Computed values

Calculations on gaseous MoO2I2 (name: diiododioxomolybdenum) with B2GP-PLYP-D3(BJ)//ωB97X-D3(BJ) (remark: not checked against measurements) yield an ionisation energy (vertical) of 9.84 eV, an adiabatic ionization potential of 9.82 eV and an electron affinity E(optimized neutral) − E(optimized anion) of 2.57 eV.

With r²SCAN+rVV10, we obtain for a free-standing (011) film of 3 cation layers cut from monoclinic (P21/c) HfO2 (bare) (remark: not checked against measurements) a surface energy γ (mean of both faces) of 2.09 J/m², a ΔE vs. bulk monoclinic (P21/c) of 1622.4 meV per cation and a magnitude of the vacuum-level offset between the two faces of 0.65 eV.

Calculations on AlCl₃ on NH₂/H-terminated GaN(101̄0), one NH₂ per top Ga and one H per top N (molecularly adsorbed at 1.01 per nm²) with r²SCAN+rVV10 (remark: not checked against measurements; counts from the monomer, though the vapour can be largely dimers) yield an electronic adsorption energy ΔE_ads, exothermic negative of -2.82 eV.

With rev-vdW-DF2, we obtain for Si2Cl6 adsorbed on Ru(0001), with a quarter layer of O in hcp hollows (2×2) (coverage 0.99 per nm², reacted: split into Si2Cl4 (on O and Ru) and 2 × Cl (on Ru), 2 Si-Cl bonds opened) (remark: not checked against measurements; other products may be lower) a ΔE_ads, reactive, from the gas phase (exothermic < 0) of -3.59 eV.

With RPBE//rev-vdW-DF2, we obtain for the elementary step SiH₃CH₃* + * → SiH₂CH₃* + H* on NbSi₂(101̄2) with Si termination a forward activation barrier from the adsorbed reactant of 0.04 eV and an apparent activation barrier, referenced to the gas-phase reactant of -0.06 eV.

With RPBE//r²SCAN+rVV10, we obtain for the etch step (*Si)2(*SiF)Si• + IF5(g) → (*Si)2(*SiF)SiF + IF4(g) (the dangling bond taking F from IF5) on Si(100)-(2×1):F with one F on each dimer atom (surface unit cell of 1.18 nm²) (remark: not checked against measurements) a reactant adsorption energy before reaction (negative means binding) of 0.17 eV, an E_rxn, isolated reactants to isolated products of -1.91 eV, a ΔE_rxn (separated reactants → adsorbed products, before desorption) of -1.32 eV and an energy to desorb the gaseous product of -0.59 eV.

With PBE0-D3(BJ) on r²SCAN+rVV10 geometries, we obtain for the reaction Al-O + H2O → Al-OH + H-O of one molecule with one Al-O bond in amorphous Al3O3N (at one 1.72 Å bond picked as typical, with the attacked Al bonded to 3 O and 1 N, and the leaving O to 3 Al at angles of 109° and 144° to the bond) (remark: a learned potential made the glass; the attacked bond doesn't fully break) a theoretical supercell bandgap at the Γ point in the transition state of 5.48 eV and a theoretical Γ-point band gap of the product supercell of 5.46 eV.

With r²SCAN+rVV10, we obtain for the reaction [C4H12NSi]* + Mo(CO)6 → [C4H12NSi]Mo(CO)5* + CO at a full inhibitor layer of bis(dimethylamino)dimethylsilane (bound by SiMe2(NMe2)2 + H* → SiC4H12N* + C2H7N; 1.8 per nm²), less one molecule per cell, on a-Al₂O₃ slab with 7.2 surface OH per nm² (1.11 nm² surface unit cell) (remark: one patch of a glass that a learned potential made; the slab has a lower form) a transition-state Mo–N distance (reacting atoms) of 3.00 angstrom and a transition-state Mo–C distance (reacting atoms) of 2.80 angstrom.

With ωB97M-V//r²SCAN+rVV10, we obtain for the reaction Ga(CH3)3(g) → Ga(CH3)2* + CH3* (dissociative adsorption; Ga(CH3)2 goes to the N atom and CH3 to the Ga atom) at two bonded surface atoms (bare Ga and bare N) on bare Al₀.₂₅Ga₀.₇₅N(101̄0) (surface cell area 1.29 nm²) (remark: not checked against measurements; one random arrangement of the alloy) a reactant adsorption energy (negative if bound) of -1.84 eV and a product energy referenced to the separated reactants of -2.69 eV.

With LAK on r²SCAN geometries, we obtain for an O atom (bonded to 3 In; 3.72 Å from the defect) at interstitial H (charge -1; as a hydroxyl; nearest metals Zn at 2.4 Å, Zn at 2.4 Å, Ga at 2.5 Å, In at 2.9 Å and Ga at 2.9 Å) in a-InGaZnO₄ at a low density of 5.53 g/cm³ (remark: such values missed their lab check; a learned potential made the glass; metals trap two of the electrons, and in HSE06 such forms are almost never as stable as charge +1; includes a lasting rearrangement of the glass) a ¹⁷O quadrupole coupling C_Q (eQV_zz/h) of 3.09 MHz.

With HSE06 at r²SCAN's lattice, we obtain for F incorporated on the O sublattice in zircon-type HfSiO₄ (charge +1, Cs symmetry, local vibrational mode: the only one, mainly a stretch of Si-F, in a phonon gap) (remark: its lab check passed, but had no case like this; may lie within the host's longitudinal optical band) a harmonic wavenumber of 706 cm^-1.

Calculations on dissociative electron ionisation of an isolated NHF molecule into NF⁺, atomic hydrogen and 2 outgoing electrons with PBE0-D3(BJ)//ωB97X-D3(BJ) (remark: not checked against measurements) yield a minimum energy thermochemically required for the reaction at 0 K of 15.46 eV.